Calculated properties

PET-MAD-S 1.6 (machine-learned potential) run on Ta3Sn (space group Pm-3n), Sb substituting for Ta, 1 in 24 finished: energy of substitution = 1.17 eV
HSE06 run on V4AuAsN2 (space group P-6m2), (11-20) surface, 4.5 Å film (remark: doubtful: it includes the strain energy of another functional's geometry) finished: surface energy σ = 1.68 J/m²
mTASK run on monoclinic Al2SeSi2Te (space group P2/m) finished: harmonic average of the effective mass of holes over crystal directions = 0.500 m_e
r²SCAN run on La2Zn3Al6 (space group P31m) finished: mean density of states in a window of roughly ±0.4 eV centred on E_F = 0.271 states/eV per atom
optB88-vdW run on tetragonal HfMgPt14 (space group P4/mmm) finished: mean density of states in a window of roughly ±0.4 eV centred on E_F = 1.088 states/eV per atom
GGA-PBEsol run on trigonal Cu3In2 (0001) surface (space group P-3m1), 16.1 Å thick layer finished: theoretical band gap = 0.00 eV
HSE06 run on monoclinic Al2CuYb (space group C2/m), Hf_Yb center (20-fold site), 1 in every 9 substituted finished: mean density of states in a window of roughly ±0.4 eV centred on E_F = 0.376 states/eV per atom
GGA-PBEsol run on Ag2TlAsS4 (space group I222), (010) surface, 16.9 Å film (remark: doubtful: the cells may differ in a second way, such as a distortion that only some of them made, so their differences needn't come from the stated change) finished: ionization potential = 5.18 eV
rVV10 run on triclinic Au3BrCl2Te6 (space group P1) finished: D_calc = 6.941 g/cc, mean nearest-neighbour distance = 2.781 angstrom, lattice parameter a = 6.342 angstrom, lattice constant b = 7.049 angstrom, lattice parameter c = 8.833 angstrom, mean nearest-neighbour distance of Cl = 2.862 angstrom
HSE06 run on orthorhombic Al5PSb4 (space group Imm2), Sb_Al⁰ center (next to 2 P and 2 Sb), supercell of 70 atoms finished: theoretical largest energy gap near the Fermi level = 1.403 eV, theoretical E_gap (HOMO-LUMO) = 1.403 eV
PET-OMat-S (machine-learned potential) run on Ni5In3Sn2 (space group Cmcm), (010) surface, 12.7 Å film finished: surface energy σ = 1.09 J/m²
r2SCAN+D3(BJ) run on monoclinic BS2 (space group P2_1/c), Ge_B center (site 2 of 2), 1 in every 8 substituted finished: lattice parameter a = 6.857 angstrom, lattice constant b = 10.77 angstrom, lattice parameter c = 7.541 angstrom, average of the 3 shortest interatomic distances from the doping site = 2.235 angstrom, volumetric strain based on volume per atom = 1.228 %
HSE06 run on tetragonal AlSc2Y (space group P4/mmm), Al_Y⁰ center, pure-element reservoirs, 32-atom supercell (remark: doubtful: it includes the strain energy of another functional's geometry) finished: formation enthalpy = -0.40 eV
HSE06 run on Hf4MoPd (space group P4/mmm), (110) surface, 11.7 Å film finished: mean density of states in a window of roughly ±0.2 eV centred on E_F = 0.895 states/eV per atom
GGA-PBEsol run on tetragonal CuNiV2 (110) surface (space group P4/mmm), 8.8 Å thick layer finished: electron work function = 4.34 eV
r²SCAN run on monoclinic CaO8SrU2 (space group P2/m) finished: ε_∞ (isotropic average) = 5.651, long-wavelength refractive index n_∞ averaged over polarisation directions = 2.377
GGA-PBEsol run on hexagonal TaZn3 (0001) surface (space group P6_3/mmc), 20.0 Å thick layer finished: surface energy σ = 2.03 J/m²
GGA-PBEsol run on tetragonal C2NbTa (space group P4/nmm), V_Ta⁰ center, supercell of 32 atoms finished: mean density of states in a window of roughly ±0.4 eV centred on E_F = 0.314 states/eV per atom
sX-LDA run on La3Cu2Al3 (space group P21/m) finished: mean density of states in a window of roughly ±0.4 eV centred on E_F = 0.696 states/eV per atom
HSE12 run on tetragonal BaBi2Mn2 (100) surface (space group I4/mmm), 6.8 Å thick layer (remark: not the ground state; doubtful) finished: electron work function = 3.27 eV
GGA-PBEsol run on rhombohedral CGaHf2 (space group R3m), Si_Ga center, 1 in every 7 substituted (remark: doubtful) finished: energy of substitution = -0.13 eV
LAK run on Ca2AuAsO6 (space group C2/m) (remark: doubtful: it includes the strain energy of another functional's geometry) finished: formation energy = -1.99 eV atom⁻¹
HSE06 run on CoIr2Ni, (100) slab, ≈7 Å thick, Co → Pt substitution at the outermost Co sites finished: magnetic moment per atom = 0.66 Bohr magnetons per atom
r2SCAN+D3(BJ) run on LiIrBi2O6 (space group R3), neutral O interstitial, 30-atom cell finished: mean density of states in a window of roughly ±0.4 eV centred on E_F = 0.371 states/eV per atom